KAg₂Sb (space group Fm3̄m, No. 225), lattice fixed to that of KNa₂Sb / AM05 / N(E) within ~0.2 eV of E_F: 0.219 states/eV per atom / Fermi velocity averaged over the Fermi surface: 5.815 10⁵ m/s
AgGa₂Ge (space group P4/mmm, No. 123), lattice fixed to that of MgGa₂Ge / OFR2 (remark: doubtful: it relaxed to a cell whose proportions differ from the given one's by over 8%) / N(E) within ~0.2 eV of E_F: 0.341 states/eV per atom / Fermi velocity averaged over the Fermi surface: 10.87 10⁵ m/s
SnCGeSi₅ (space group Pmm2, No. 25), applied [001]–[010] shear of +4.5% / hybrid DFT (HSE06) / N(E) within ~0.2 eV of E_F: 0.050 states/eV per atom / total energy per atom referenced to zero strain: 9.171 meV atom⁻¹ / shear stress τ: 3.425 GPa
NiCu₂Pt (space group P4/mmm, No. 123) / TPSS / N(E) within ~0.2 eV of E_F: 1.208 states/eV per atom / Fermi velocity averaged over the Fermi surface: 2.787 10⁵ m/s
LaFe₂ (space group Fd3̄m, No. 227) / rVV10+U / N(E) within ~0.2 eV of E_F: 1.196 states/eV per atom / DOS spin polarization near E_F: -45.56 % / highest spin moment of any atom: 2.107 μB
Ag₃AsSe₄ (space group P4̄3m, No. 215), -1.6% equibiaxial strain in (111) / r2SCAN+D3(BJ) / N(E) within ~0.2 eV of E_F: 0.358 states/eV per atom
In₅N₄As (space group I4̄m2, No. 119) / hybrid DFT (HSE06) / N(E) within ~0.2 eV of E_F: 0.093 states/eV per atom
YPt (space group Pm3̄m, No. 221) / DFT (r2SCAN) / N(E) within ~0.2 eV of E_F: 0.491 states/eV per atom / Fermi velocity averaged over the Fermi surface: 8.910 10⁵ m/s / direction-averaged Drude plasma frequency: 7.083 eV / direction-averaged ρλ: 8.873 10⁻¹⁶ Ω m²
Sn₂Ge₄SiC (space group Fmm2, No. 42) / r2SCAN+D3(BJ) / N(E) within ~0.2 eV of E_F: 0.028 states/eV per atom
TaAl₂ (space group P6/mmm, No. 191), lattice fixed to that of ZrAl₂ / LDA+SOC / N(E) within ~0.2 eV of E_F: 0.950 states/eV per atom
W₂TiSi₂C₅ (space group R3m, No. 160), uniaxial [0001] strain of +2% / HSE12s+SOC / N(E) within ~0.2 eV of E_F: 0.276 states/eV per atom
BaPtGaSn2 (space group I4mm) / DFT (r2SCAN) / N(E) within ~0.2 eV of E_F: 0.330 states/eV per atom / direction-averaged Drude plasma frequency: 3.829 eV / in-plane Drude plasma frequency: 3.635 eV / Drude plasma frequency for light polarized along c: 4.188 eV / direction-averaged ρλ: 24.30 10⁻¹⁶ Ω m² / in-plane ρλ product: 26.80 10⁻¹⁶ Ω m²
Ru₂Pt₃ (space group R3̄m, No. 166), +2.4% equibiaxial strain in (0001) / DFT (r2SCAN) / N(E) within ~0.2 eV of E_F: 1.119 states/eV per atom / total energy per atom referenced to zero strain: 28.77 meV atom⁻¹ / average in-plane normal stress (+ tensile, − compressive): 12.19 GPa
MnGaSi (space group I4/mmm, No. 139) / hybrid DFT (HSE06) / N(E) within ~0.2 eV of E_F: 0.207 states/eV per atom
Si₇C (space group P4̄m2, No. 115), +1% equibiaxial strain in (001) / DFT-PBEsol / N(E) within ~0.2 eV of E_F: 0.056 states/eV per atom / total energy per atom referenced to zero strain: 1.975 meV atom⁻¹ / average in-plane normal stress (+ tensile, − compressive): 1.850 GPa
TiWSi (space group P4/nmm, No. 129) / DFT (LDA) / N(E) within ~0.2 eV of E_F: 0.653 states/eV per atom
ZrHf2Ru3 (space group P4/mmm), on the lattice of ZrTi2Ru3 / HSE12s / N(E) within ~0.2 eV of E_F: 0.195 states/eV per atom
Si₂Te (space group Cmcm, No. 63), pressurized to 2 GPa / optB88-vdW / N(E) within ~0.2 eV of E_F: 0.187 states/eV per atom
BaPd₂Sn₂ (space group C2/m, No. 12), uniaxial [100] strain of +2.4% / r2SCAN+SOC / N(E) within ~0.2 eV of E_F: 0.512 states/eV per atom
CoPd₃ (space group P4/mmm, No. 123), +2% equibiaxial strain in (001), other strain components zero / DFT (LDA) / N(E) within ~0.2 eV of E_F: 1.118 states/eV per atom / Fermi velocity averaged over the Fermi surface: 3.277 10⁵ m/s / DOS spin polarization near E_F: -49.86 % / highest spin moment of any atom: 1.966 μB / average in-plane normal stress (+ tensile, − compressive): 8.679 GPa [experiment: unstrained CoPd3 (phase not stated): ordered moment = 2 μB (for Co, neutron diffraction)]
3R-NbS₂, +0.5% equibiaxial strain in (0001) / r2SCAN+D3(BJ) / N(E) within ~0.2 eV of E_F: 0.947 states/eV per atom / Fermi velocity averaged over the Fermi surface: 2.130 10⁵ m/s / total energy per atom referenced to zero strain: 0.824 meV atom⁻¹ / average in-plane normal stress (+ tensile, − compressive): 1.259 GPa
Ni₆GeSi₂ (space group P6̄, No. 174) / rSCAN (remark: doubtful: it relaxed to a cell whose proportions differ from the given one's by over 8%) / N(E) within ~0.2 eV of E_F: 0.260 states/eV per atom
Hf₂W₂N₃ (space group Imm2, No. 44) / OFR2 / N(E) within ~0.2 eV of E_F: 0.500 states/eV per atom
Ag₃Si₂ (space group R3̄m, No. 166), lattice fixed to that of Cu₃Si₂ / DFT (r2SCAN) / N(E) within ~0.2 eV of E_F: 0.229 states/eV per atom